compound; space group; system; method; remark; result
aqueous-phase ligand substitution [Sn(H2O)5]²⁺ + C5H7O2⁻ → [Sn(C5H7O2)(H2O)2]⁺ + 3 H2O; -; ligand, in any protonation state: acetylacetonate; ωB97M-V/SMD//B3LYP-D4 with no outer waters; "this method missed its lab check; the method's mean absolute error on like measurements is 8.1 log units"; "base-10 logarithm of the binding constant K at 25 °C 21.1; standard free energy of reaction (ΔG°_r, 25 °C) -120.2 kJ mol⁻¹"
gas-phase electron-impact dissociative ionization Fe(C4H6)(CO)3 + e⁻ → CO⁺ + Fe(C4H6)(CO)2 + 2e⁻; -; ligand: butadiene; B2GP-PLYP-D3(BJ)//ωB97X-D3(BJ); "not checked against measurements; the double hybrid and the other functionals disagree; a ground state's spin is unsure; spin-contaminated"; thermochemical threshold at 0 K 17.46 eV
Si; Fd-3m; Ti dopant on the Si lattice site at the Shockley partial with 90° between its line and Burgers vector, Burgers vector 1/6⟨112⟩, line along ⟨110⟩, glide plane (111), core structure: glide set, with the double-period reconstruction, one defect per 15.4 Å of line; HSE06 on r2SCAN geometries; not checked against measurements; "most stable charge state at the dislocation core with the Fermi level at mid-gap 0.00 e; equilibrium charge state q in the bulk for E_F = E_VBM + E_g/2 0.00 e; Fermi level above the bulk VBM at which the defect at the core changes between charge states 0 and -1 0.74 eV; (0/-1) transition level above the bulk valence band maximum for the defect in bulk material 0.96 eV"
bare amorphous Al2O3; -; (dimethylamino)trimethylsilane adsorbed, 1.11 nm² cell; transition-state theory on HSE06-D3(BJ)//r2SCAN+rVV10; "not checked against measurements; one patch of a glass that a learned potential made"; "Arrhenius activation energy E_a,des for desorption of the intact molecule, T = 250 °C 1.84 eV; log10[k_des,mol (s⁻¹)] at 150 °C -2.8; log10[k_des,mol (s⁻¹)] at 250 °C 1.4; log10[k_des,mol (s⁻¹)] at 350 °C 4.3; log10[k_des,mol (s⁻¹)] at 450 °C 6.3"
Al(CH3)2ClI(ads) → Al(CH3)2I(ads) + Cl(ads) on Al-terminated Al3Ta(110); -; -; r2SCAN+rVV10//rev-vdW-DF2; this method puts whole depositions too far uphill; reaction energy for separately adsorbed reactants and products -0.30 eV
Si-doped monoclinic Hf0.5Zr0.5O2 (P21/c) with 3.12% of cation sites substituted; -; stress-free, one quasi-random Zr16Hf15SiO64 cell; HSE06 on r2SCAN+rVV10 geometries; not checked against measurements; computed band gap (counting any defect levels) 5.35 eV
amorphous WO3 with 4.1 OH/nm² (model of the native oxide on W); -; "reaction Hf(NMe2)4 → HfC8H24N4(H2)* (in which the surface's O-H bond parts, with what it took from the surface in brackets; Hf(NMe2)4 = tetrakis(dimethylamido)hafnium) at a full inhibitor layer of trimethoxy(propyl)silane (bound by Si(nPr)(OMe)3 + H* → SiC5H13O2* + CH4O; 2.0 per nm²), less one molecule per cell,, 1.46 nm² cell, gas at 10 Pa"; transition-state theory on optB88-vdW//r2SCAN+rVV10; "not checked against measurements; from a constrained structure, not a true saddle; one patch of a glass that a learned potential made; with estimated vibrations"; decadic logarithm of the rate coefficient in s⁻¹ for reaction out of the adsorbed state at 250 °C -30.6
amorphous indium gallium zinc oxide with an atomic ratio of In:Ga:Zn = 1:2:1; -; "O atom (of a hydroxyl; neighbours Ga at 1.88 Å (which has 4 O), Ga at 2.04 Å (5 O); H at 0.966 Å; 0.97 Å from the defect) at interstitial H (charge -1; as a hydroxyl; nearest metals Ga at 2.5 Å, Ga at 2.6 Å, Ga at 2.9 Å, Ga at 3.0 Å and Zn at 3.2 Å)"; HSE06 on r2SCAN geometries; "such values missed their lab check; a learned potential made the glass; metals trap two of the electrons, and in HSE06 such forms are almost never as stable as charge +1; the sign means little, as η is near 1"; "NQCC C_Q for ¹⁷O 7.77 MHz; asymmetry parameter η of the electric field gradient tensor 0.84"
gaseous TiCp(NMe2)3; -; name: (cyclopentadienyl)tris(dimethylamido)titanium; PBE0-D3(BJ)//ωB97X-D3(BJ); not checked against measurements; "IE_v 6.74 eV; IE_ad 6.38 eV; AEA 0.61 eV; vertical detachment energy (VDE) of the anion 0.97 eV"
SiH2SiH2* → 2 SiH2* on Si-terminated TaSi2(10-12); -; -; optB88-vdW//rev-vdW-DF2; "not checked against measurements; an adsorbate has partly split"; reaction energy for separately adsorbed reactants and products -0.05 eV
removal of one oxygen atom from an isolated AsO2Br molecule to leave AsOBr; -; -; r2SCAN-D4//ωB97X-D3(BJ); not checked against measurements; ΔE_diss(0 K) 3.01 eV
gaseous NbCl5(CO)⁻; -; doublet, anion of: carbonylpentachloroniobium; ωB97X-D3(BJ); -; "zero point energy (ZPE) 0.371 eV; lowest harmonic frequency 52 cm⁻¹; highest harmonic frequency 2227 cm⁻¹"